SiO2 (amorphous, surface OH: 4.1 nm⁻²), band of the Si-O stretch of OH bonded to Si (mixed with the bend of OH bonded to Si; the higher in wavenumber of 2 such; one mode per cell) at the reacting site after the step O-H* + SiMe3Cl → O-SiMe3* + HCl, 1.5 nm² cell; r2SCAN+rVV10 (remark: one small patch, and a learned potential made the glass; the product may have lower forms); mean internuclear distance r of the bonds taking part in the stretch 1.595 Å; longitudinal Cartesian force constant between the bonded atoms 31.9 eV/Å²; portion of the band attributable to the stated motion 53 %
α-AlF3(01-12), 5c site, reaction Al(PMe3)* + 3 F* → Al vacancy + AlF3(PMe3)(g) at a top Al atom (originally bonded to 5 F), 1.92 nm² cell; r2SCAN+rVV10 (remark: not checked against measurements); desorption energy (E_des) of the etch product 6.18 eV
C-doped 180° (010) domain wall (C on the O site) in the polar orthorhombic Pca2_1 phase of Hf0.5Zr0.5O2, with the tetragonal pattern reversed and the polar layers in register, which is locally Pbca, cations ordered in planes that alternate along c, charge -2, defect at (0.25, 0.75, 0.25) of the non-polar parent's cell, 3-fold O site, one defect per 53 Å² of wall, wall moving with oxygen crossing the cation plane; LDA on r2SCAN+rVV10 geometries (remark: not checked against measurements); intrinsic domain-wall motion barrier (no defect) for the same wall area 0.766 eV
amorphous In-Ga-Zn oxide (In:Ga:Zn = 1:1:4), O atom (bonded to 3 Zn; to 1 In and 3 Zn without the defect; 3.46 Å from the defect) at interstitial H (charge +1; as a hydroxyl; nearest metals Zn at 2.3 Å, Zn at 2.4 Å, Zn at 2.4 Å, In at 2.5 Å and Zn at 2.6 Å); r2SCAN (remark: not checked against measurements; a learned potential made the glass; includes a lasting rearrangement of the glass; without the cell's charged background, about 0.2 eV higher per unit of positive charge; with the core hole its sign may differ); initial-state O 1s core-level binding energy shift relative to the O average in the defect-free film -0.16 eV; initial-state O 1s core-level binding energy shift relative to the same atom in the defect-free structure -0.03 eV
bare NiSi(010) surface, indexed in Pnma with b as the shortest axis, reaction SiMe3(NMe2) → C5H14NSi* + H* (by C-H scission; SiMe3(NMe2) = (dimethylamino)trimethylsilane), 1.13 nm² cell, gas at 10 Pa; transition-state theory on rev-vdW-DF2//r2SCAN+rVV10 (remark: this method missed its lab check on sticking probabilities; the slab has a lower form; with estimated vibrations); activation energy of the reaction from the adsorbed state, from the local Arrhenius slope at 250 °C 0.94 eV; log10(k/s⁻¹) from the adsorbed state at 250 °C 3.3; lg(k_rev/s⁻¹), T = 250 °C 7.1; log10 of the reaction probability at 250 °C -4.5
isolated neutral K–Ir atom pair, lowest electronic state found, positive if the Ir end is positive; scalar-relativistic r2SCAN; dipole moment at a separation of 0.7 Å -0.63 D; dipole moment at a separation of 0.8 Å -0.71 D; dipole moment at a separation of 0.9 Å 0.47 D; dipole moment at a separation of 1 Å 1.21 D; dipole moment at a separation of 1.1 Å 1.35 D; dipole moment at a separation of 1.2 Å 1.08 D
AbA-BcB-AbA-BcB-AbA-BcB-stacked 6-layer MoSe2, sites lettered from the bottom, anions in capitals; rev-vdW-DF2 with spin-orbit coupling (remark: not checked against measurements); VB edge position at Γ relative to E_vac on the upper side -5.223 eV; share of the VBM partial charge density in layer 1 from the bottom 4 %; share of the VBM partial charge density in layer 2 from the bottom 19 %; share of the VBM partial charge density in layer 3 from the bottom 28 %; share of the VBM partial charge density in layer 4 from the bottom 31 %; share of the VBM partial charge density in layer 5 from the bottom 15 %
amorphous InGaZnO4 (cooled at 3 K/ps), In atom (bonded to 5 O and 1 H; to 6 O without the defect; 2.27 Å from the defect) at an O vacancy holding two H (charge +2; as one H on metal and a hydroxyl; the missing O was bonded to 2 In and 1 Ga; nearest metals Ga at 1.9 Å, In at 2.0 Å, In at 2.3 Å, Ga at 3.3 Å and Zn at 3.6 Å); r2SCAN (remark: not checked against measurements; a learned potential made the glass; without the cell's charged background, about 0.2 eV higher per unit of positive charge; with the core hole its sign may differ); initial-state In 1s core-level binding energy shift relative to the In average in the defect-free film 0.68 eV; initial-state In 1s core-level binding energy shift relative to the same atom in the defect-free structure 0.70 eV